{"compound": "tetragonal Pt5GaP", "space_group": "P4/mmm, #123", "system": "after r2SCAN structural relaxation", "method": "DFT-r2SCAN", "remark": "the lattice has imaginary phonons at 295 K in one or more functionals", "product ρλ of resistivity and mean free path (constant mean free path, along a) [×10⁻¹⁶ Ω m²]": 41.7, "product ρλ of resistivity and mean free path (constant mean free path, along c) [×10⁻¹⁶ Ω m²]": 31.8, "product ρλ of resistivity and mean free path (constant mean free path, from the conductivity's mean over directions) [×10⁻¹⁶ Ω m²]": 37.8}
{"compound": "gas-phase abstraction reaction of InCl3 with SiH3 to give InCl2 and SiH3Cl", "method": "PBE0-D3(BJ)//ωB97X-D3(BJ)", "reaction enthalpy at 298 K [kJ/mol]": -96.5}
{"compound": "hexagonal Ti2AlN", "space_group": "P63/mmc, #194", "system": "H diffusing interstitially, tunnelling ignored, direction of most rapid transport, along the (001) planes, exposed to 1 bar of H2 gas, dilute limit assumed, formation of compounds disregarded", "method": "r2SCAN+rVV10 + harmonic transition-state theory on rescaled r2SCAN geometries and vibrations", "remark": "not checked against measurements", "log10 of the permeability in atoms/(m s) (100 °C)": 12.9, "log10 of the permeability in atoms/(m s) (400 °C)": 15.6, "log10 of the permeability in atoms/(m s) (800 °C)": 16.9}
{"compound": "all-amorphous SiO2-on-InGaZnO4 stack", "system": "In atom (bonded to 5 O at 2.01 to 2.15 Å; 4.8 Å into the amorphous InGaZnO4 from the interface) in a stack", "method": "r2SCAN ΔSCF on HSE06 geometries", "remark": "atoms' shifts narrowly missed their lab check; one small model of the interface", "core-level In 3d binding-energy shift (relative to the mean line inside the amorphous InGaZnO4) [eV]": -0.12}
{"compound": "a-SiO2 with 4.1 OH/nm²", "system": "etch step (*O)3Si(OH) + COF2(g) → (*O)3SiF + COF(OH)(g) (COF2 replacing OH), Si site with initial Si–O bond lengths of 1.59, 1.61, 1.64 and 1.65 Å, cell area 1.45 nm²", "method": "transition-state theory on rev-vdW-DF2//r2SCAN+rVV10", "remark": "r2SCAN+rVV10 missed its lab check on barriers; one patch of a glass that a learned potential made; one site of one small amorphous model; the surface is metastable, as it has a lower form", "log10 of the rate of crossing the barrier in s⁻¹ (from the gas at 1 Torr, per free site, 25 °C)": -14.9, "log10 of the rate of crossing the barrier in s⁻¹ (from the gas at 1 Torr, per free site, 250 °C)": -8.5, "log10 of the rate of crossing the barrier in s⁻¹ (from the gas at 1 Torr, per free site, 600 °C)": -4.9, "log10 of the rate constant of crossing the barrier in s⁻¹ (from the adsorbed state, 25 °C)": -9.7, "log10 of the rate constant of crossing the barrier in s⁻¹ (from the adsorbed state, 250 °C)": -0.8, "log10 of the rate constant of crossing the barrier in s⁻¹ (from the adsorbed state, 600 °C)": 3.9}
{"compound": "a C vacancy near the interface of SiO2 on the polar faces of 4H-SiC", "system": "1.3 Å into the 4H-SiC from interface 1, the Si face, (0001), of 4H-SiC against SiO2, at a site bonded to 4 Si", "method": "TASK", "remark": "one site in one model; a metastable level in HSE06; includes a wider rearrangement of the stack; the same calculation in HSE06 missed its lab check", "transition level above valence band of 4H-SiC (0/-1) [eV]": 2.38}
{"compound": "gas-phase reaction AsH2(NEtMe) → AsH + HNEtMe", "method": "PBE0-D3(BJ)", "remark": "not checked against measurements", "reaction enthalpy at 298 K [kJ/mol]": 122.8, "reaction entropy at 298 K and 1 bar [J/(mol K)]": 156}
{"compound": "bare TiN(100)", "system": "reaction [CH3O]* + Ru(dmbd)(CO)3 → [CH3O]Ru(dmbd)(CO)2* + CO (Ru(dmbd)(CO)3 = tricarbonyl(2,3-dimethylbutadiene)ruthenium) at a full inhibitor layer of trimethoxy(propyl)silane (bound by Si(nPr)(OMe)3 → SiC5H13O2* + CH3O*; 1.7 per nm²), 1.78 nm² cell, gas at 10 Pa", "method": "transition-state theory on rev-vdW-DF2//r2SCAN+rVV10", "remark": "not checked against measurements; its electronic state is in doubt; with estimated vibrations", "Arrhenius activation energy of the reaction from the adsorbed state (250 °C) [eV]": 2.55, "log10 of the rate constant of the reaction from the adsorbed state in s⁻¹ (250 °C)": -12.8}